Calculated properties

Compound, Space group, Functional, Remark, Magnetic moment per atom [μB per atom]
LiAuGa2, Fm-3m, DFT (r2SCAN), -, 0.0
orthorhombic BeTi, "Cmcm, No. 63", DFT (r2SCAN), -, 0.3
Li2BiInTe4, I-42m, r2SCAN+rVV10, -, 0.0
CsCl-type AlCo, -, DFT (r2SCAN), -, 0.0
hexagonal InPdZr, "P-62m, No. 189", r2SCAN+rVV10, -, 0.0
hexagonal HfK2Te3, "P63/mcm, No. 193", r2SCAN+rVV10, -, 0.0
orthorhombic AgCa2Si3, "Fmmm, No. 69", DFT (r2SCAN), -, 0.0
orthorhombic LuSI, "Pmmn, No. 59", HSE06+D3, -, 0.0
triclinic Li4P2O7, "P-1, No. 2", DFT (r2SCAN), -, 0.0
tetragonal In4AuMg, "P4/nbm, No. 125", DFT (r2SCAN), -, 0.0
Sr2BeN2, I4/mmm, r2SCAN+rVV10, -, 0.0
trigonal Zr2HfN3, "P-3m1, No. 164", DFT (r2SCAN), -, 0.0
RhIrO4, Pmn21, DFT (r2SCAN), -, 0.0
rhombohedral In3AsSe3, "R3m, No. 160", r2SCAN+rVV10, -, 0.0
orthorhombic InSr2, "Pnma, No. 62", DFT (r2SCAN), -, 0.0
tetragonal VTaCu6Se8, "P-4m2, No. 115", DFT (r2SCAN), -, 0.0
monoclinic Ag4IBr4Cl, "Cm, No. 8", DFT (r2SCAN), -, 0.0
orthorhombic CuHo2Sb4, "Amm2, No. 38", r2SCAN+rVV10, 4f moments left out, 0.0
orthorhombic Sn2MnF6, "Fmm2, No. 42", r2SCAN+rVV10, -, 0.0
cubic Co3Pa3Sb4, "I-43d, No. 220", r2SCAN+rVV10, -, 0.0
trigonal ReAuO4, "P3121, No. 152", DFT (r2SCAN), -, 0.0
tetragonal ZnLiP, "P-4m2, No. 115", DFT (r2SCAN), -, 0.0
rhombohedral Ti3ZnLi2O8, "R3m, No. 160", DFT (r2SCAN), -, 0.0
tetragonal ZrNiSr2O6, "I4/m, No. 87", DFT (r2SCAN), -, 0.0
trigonal TlSbP2O8, "P-3, No. 147", DFT (r2SCAN), -, 0.0
MgAuSb, P63/mmc, DFT-PBE, -, 0.0
Na4SrBi2, R-3m, r2SCAN+rVV10, -, 0.0
rhombohedral ordered In0.5Ga0.5Se, "R3m, No. 160", r2SCAN+rVV10, -, 0.0
hexagonal Ga2Mg, "P63/mmc, No. 194", rev-vdW-DF2, -, 0.0
tetragonal Ta3Pb2CsO10, "P4/mmm, No. 123", DFT (r2SCAN), -, 0.0
foordite (Nb2SnO6), -, DFT (r2SCAN), -, 0.0
Be2AlF7, P21, r2SCAN+rVV10, -, 0.0